First-principles data

RuCo4Ni2 in I4mm, (100) surface, 6.3 Å film
functional: PET-OMat-S (machine-learned potential)
remark: doubtful: the cells may differ in a second way, such as a distortion that only some of them made, so their differences needn't come from the stated change
surface energy: 2.46 J/m2

ordered GaAs₀.₄Sb₀.₆(100) in I4̄m2, 4.2 Å thin film
functional: r2SCAN meta-GGA
surface energy: 0.48 J/m2

AsAu₃Mg₄(101̄0) in R3̄m, 4.0 Å thin film
functional: r2SCAN meta-GGA
remark: doubtful: it includes the strain energy of another functional's geometry
surface energy: 0.81 J/m2

wurtzite CdSe(101̄0), 14.9 Å thin film
functional: PET-OMat-S+D3(BJ) (machine-learned potential)
surface energy: 0.41 J/m2